DFT results

DFT-PBEsol predicts that the (11-20) surface of PdGaO2 (R-3m) (7.3 Å film) has a DOS near E_F (about ±0.2 eV) of 0.167 states/eV per atom. PET-OMAD-S+D3(BJ) (machine-learned potential) gives MgZnSSe (R3m, no. 160) a mean atomic volume of 22 Å^3/atom. MACE-MPA-0 (machine-learned potential) gives Nb2CoSi2 (C2/m, no. 12) a lowest ω_opt(Γ) (< 0 if imaginary) of 120.6 cm^-1. rev-vdW-DF2 predicts that a substitutional Zn impurity at the In site (next to 1 In and 3 Te) in ordered InTe0.5Se0.5 (P-6m2, no. 187) (1 in 16) (remark: doubtful) has a total spin moment per cell of 0.176 μB and a maximum local spin moment of 0.007 μB. DFT-PBEsol gives Au substituting for Pt in LaPtPdGa2 (Cmme) (1 in 6) a ΔE_sub of 0.7 eV. hybrid DFT (HSE06) gives the Cu2HgGeSe2Te2(110) surface (Fmm2, no. 42) (8.9 Å film) a conduction band minimum below the vacuum level of 4.8 eV. PET-OMat-S+D3(BJ) (machine-learned potential) predicts that a substitutional Ta impurity at the Zn site (site 2 of 8) in zinc sulphide (ZnS) (P3m1, no. 156) (1 in 24) has a ΔE_sub of 3.1 eV. hybrid DFT (HSE06) predicts that a two-dimensional (2D) nanosheet of NiBi2F8 (C2/m, no. 12) (1 layer) (remark: not the ground state) has a net spin moment of 0.2 Bohr magnetons per atom. LDA (VWN) gives the NbPd2(110) surface (I4/mmm, no. 139) (11.8 Å film) (remark: doubtful: it includes the strain energy of another functional's geometry) a specific surface energy of 2.1 J/m². DFT (r2SCAN) gives a substitutional Re impurity at the W site (site 3 of 3) in W5Al2C3 (R-3m, no. 166) (1 in 20) (remark: doubtful: the cells may differ in a second way, such as a distortion that only some of them made, so their differences needn't come from the stated change) a ΔE_sub of -0.1 eV. PET-OMat-S (machine-learned potential) predicts that Ti2PtNi2 (P4/mbm) has a bulk modulus K of 182 GPa. r²SCAN-L predicts that Na16Ba6N (Im-3m, no. 229) has a DOS near E_F (about ±0.4 eV) of 0.796 states/eV per atom.